First-principles data

r2SCAN+rVV10 gives the CsYCdSe3 (130) surface [Cmcm] a surface energy of 0.44 J/m2.

r²SCAN predicts that the Be2SnSiSb4 (121) surface [I-4] has a surface energy of 0.70 J/m2.

r2SCAN+rVV10 predicts that the SrBi2Nb2O9 (011) surface [Cmc21] (remark: perhaps lowered by a distortion) has a surface energy of 1.22 J/m2.

r²SCAN predicts that the Sr3(BO3)P (0001) surface [P63/mmc] (remark: may be polar) has a surface energy of 0.93 J/m2.

r2SCAN+rVV10 predicts that the AcIr2In2 (110) surface [I4/mmm] has a surface energy of 1.40 J/m2.

r²SCAN gives the Sc2MgZn3 (10-10) surface [P-3m1] a surface energy of 1.42 J/m2.

r2SCAN+rVV10 predicts that the Rb3CuSe2 (10-10) surface [R-3c] has a surface energy of 0.37 J/m2.

r²SCAN predicts that the (001) surface of OsGa3 [P42/mnm] (remark: may be polar) has a surface energy of 1.76 J/m2.

r2SCAN+rVV10 predicts that the LaWN3 (10-14) surface [R3c] has a surface energy of 1.87 J/m2.

r²SCAN gives the GdAu (111) surface [Cmcm] a surface energy of 0.99 J/m2.

r2SCAN+rVV10 gives the Ga2SnTe (211) surface [I-42d] a surface energy of 0.64 J/m2.

r²SCAN predicts that the Rb2Te3O7 (1-10) surface [P-1] has a surface energy of 0.21 J/m2.

r2SCAN+U gives the Mg3WO6 (11-20) surface [R-3] a surface energy of 1.14 J/m2.

r²SCAN predicts that the (100) surface of Na5Gd4Si4O16F [I-4] has a surface energy of 0.85 J/m2.

r2SCAN+U gives the (001) surface of Mn2Te3O8 [C2/c] a surface energy of 0.40 J/m2.

r²SCAN gives the Nb2MnFe3 (20-21) surface [P63/mmc] a surface energy of 2.58 J/m2.

r²SCAN predicts that the NaMgBO3 (111) surface [C2/c] has a surface energy of 1.01 J/m2.

r2SCAN+rVV10 gives the Sc2CI2 (01-12) surface [R-3m] a surface energy of 0.31 J/m2.

r²SCAN gives the TiO2-II (021) surface a surface energy of 1.12 J/m2. Experimentally, TiO2 (rutile, P42/mnm) has a mean surface energy of 2.2 J/m² (anhydrous surface).

r²SCAN gives the PtTl2 (100) surface [I4/mcm] a surface energy of 0.35 J/m2.

r²SCAN predicts that the cubic perovskite KTaO3 (210) surface has a surface energy of 1.19 J/m2.

r²SCAN gives the (221) surface of Mo3Al2C [P4132] a surface energy of 2.27 J/m2.

r2SCAN+rVV10 gives the Ga5As3Se3 (110) surface [Pmm2] a surface energy of 0.85 J/m2.

r²SCAN gives the NaCa3RuO6 (10-10) surface [R-3c] a surface energy of 1.30 J/m2.